Computed values

protonolysis reaction Ga(CH3)3(g) + HBr(g) → Ga(CH3)2Br(g) + CH4(g) by r²SCAN-D4//ωB97X-D3(BJ) (remark: the same calculation in ωB97M-V missed its lab check on activation energies) → activation enthalpy at 298 K relative to the separated reactants on the singlet surface -9.0 kJ/mol
vapor-phase ligand metathesis of VCl4 with SiH2Cl2 giving VHCl3 and SiHCl3 by r²SCAN-D4//ωB97X-D3(BJ) (remark: not checked against measurements) → enthalpy of activation at 298 K (doublet pathway, from separated reactants) 89.0 kJ/mol
protonolysis reaction Ga(CH3)2Cl(g) + HCl(g) → Ga(CH3)Cl2(g) + CH4(g) by ωB97M-V//ωB97X-D3(BJ) (remark: this method missed its lab check on activation energies) → activation enthalpy at 298 K relative to the separated reactants on the singlet surface 40.6 kJ/mol
gas-phase addition WO2Cl2 + SiH3N(CH3)2 → WO(N(CH3)2)(SiH3O)Cl2 by ωB97M-V//ωB97X-D3(BJ) (remark: not checked against measurements) → activation enthalpy at 298 K relative to the separated reactants on the singlet surface -16.9 kJ/mol
vapor-phase ligand metathesis of SiH2(CH3)2 with AlH3 giving SiH3CH3 and AlH2(CH3) by PBE0-D3(BJ)//ωB97X-D3(BJ) (remark: not checked against measurements) → activation enthalpy at 298 K relative to the separated reactants on the singlet surface 67.7 kJ/mol
gas-phase protolysis SiH3N(CH3)2 + CH3C(O)OH → SiH2(N(CH3)2)(OC(CH3)(O)) + H2 by PBE0-D3(BJ)//ωB97X-D3(BJ) (remark: the same calculation in ωB97M-V missed its lab check on activation energies) → activation enthalpy at 298 K relative to the separated reactants on the singlet surface 60.7 kJ/mol
gas-phase addition WOF4 + SiH3N(CH3)2 → W(N(CH3)2)(SiH3O)F4 by PBE0-D3(BJ)//ωB97X-D3(BJ) (remark: not checked against measurements) → activation enthalpy at 298 K relative to the separated reactants on the singlet surface 18.8 kJ/mol
protonolysis reaction SiH2I2(g) + HN(CH3)2(g) → SiHI2N(CH3)2(g) + H2(g) by ωB97M-V//ωB97X-D3(BJ) (remark: this method missed its lab check on activation energies) → activation enthalpy at 298 K relative to the separated reactants on the singlet surface 111.4 kJ/mol